First-principles data

* Ca2RhIr3Sn4 (space group P-4m2): r2SCAN E_f -0.55 eV/atom
* LaCuSi2 (space group #63): r2SCAN E_f -0.65 eV/atom